| compound | space group | case | theory | off-center displacement of N (higher of 2 different values) [angstrom] |
|---|---|---|---|---|
| nickel monosilicide (NiSi) | No. 62 | pair of nitrogen atoms substituting for nickel in off-center positions, MnP prototype, supercell of 96 sites, d = 5.44 Å, d_site = 4.08 Å, no host neighbours in common, both N next to 3 Si and 1 Ni each | r2SCAN | 1.04 |